DFT results

Within HSE06 ΔSCF on r2SCAN+rVV10 geometries, a C atom (bonded to 3 H and N; one of 6 alike) of intact adsorbed Al(NMe2)3 on HfO2(-111) (monoclinic, hydroxylated, 2.3 terminal OH nm⁻² + 2.3 bridging OH nm⁻²) (coverage 0.76 × 10¹⁴ cm⁻²) (remark: not checked against measurements) is found to have a C 1s core-electron binding energy shift (ΔCEBE) from C bonded to 3 H and N in an isolated Al(NMe2)3 molecule of -1.32 eV.
Within r2SCAN ΔSCF on r2SCAN+rVV10 geometries, a C atom (in C8H24GeO2SbSi2; bonded to 3 H and Si; one of 6 alike) of the adsorbed product of the step O-Ge(OMe)3* + Sb(SiMe3)3 → O-Ge(OMe)2(Sb(SiMe3)2)* + SiMe3(OMe) (earlier: Ge(OMe)4 binds at O-H and loses OMe as MeOH) on α-cristobalite SiO2(101) with 4.9 single silanols per nm² (coverage 0.61 per nm²) (remark: not checked against measurements; the product may have lower forms; less sure, as electrons probably drifted into a level that the hole pulls down) is found to have a core-level C 1s binding-energy shift (relative to C bonded to 3 H and Si in gaseous Sb(SiMe3)3) of 0.16 eV and a final-state (screening) part of the C 1s shift (relative to C bonded to 3 H and Si in gaseous Sb(SiMe3)3) of -0.59 eV.